Crystal & Symmetry & Case & Method & Remark & Work function φ [eV] \\
\hline
ZrReSe$_4$ & - & 2D slab & HSE06 & - & 5.53 \\
Hf$_2$NiP & P2$_1$/m & (010)-oriented surface, thickness t = 5.3 Å & HSE06 & - & 3.51 \\
TiRhCoSn & F-43m & (110) surface, 6.5 Å film & LDA & not the ground state & 4.34 \\
Hf$_4$InSn & P4/mcc & (101)-oriented surface, thickness t = 8.6 Å & r2SCAN+SOC & - & 3.84 \\
O₄PdPtRb₂ & Amm2 & (010) face, 9.7 Å film & PBEsol & - & 3.57 \\
ordered LaSe$_{0.8}$S$_{0.2}$ & I4/mmm & (100)-oriented surface, thickness t = 6.3 Å & r2SCAN & - & 2.29 \\
La$_6$CN$_2$ & P$\bar{1}$ & (110)-oriented surface, thickness t = 12.4 Å & HSE06 & doubtful: the cells may differ in a second way, such as a distortion that only some of them made, so their differences needn't come from the stated change & 2.52 \\
CaCoNi$_2$Ga$_4$ & R$\bar{3}$m & (11$\bar{2}$0)-oriented surface, thickness t = 6.0 Å & HSE12s & - & 4.20 \\
NiPS & Pca21 & (100) surface, 10.9 Å film & r2SCAN+rVV10 & - & 5.27 \\
TaMoO$_4$ & I4$_1$md & (100)-oriented surface, thickness t = 6.9 Å & PBEsol & - & 4.96 \\
TaPt$_8$ & I4/mmm & (001)-oriented surface, thickness t = 3.9 Å & HISS & - & 5.48 \\
Ir$_3$Rh & I4/mmm & (100)-oriented surface, thickness t = 3.8 Å & HSE06 & - & 5.65 \\
Sc6Se2S3 & C2/m & (010) surface, 5.5 Å film & r2SCAN & - & 3.38 \\
SnTe$_3$ & P4/mmm & (110)-oriented surface, thickness t = 12.6 Å & PBEsol & doubtful & 4.43 \\
1T-HfTe$_2$ & - & 2D slab, thickness 1 layer & LDA & doubtful & 4.99 \\
SrAu$_2$Ga$_2$Sn & - & (11$\bar{2}$0) thin film, around 9 angstroms thick, outermost gold swapped out for copper & HSE06 & - & 3.70 \\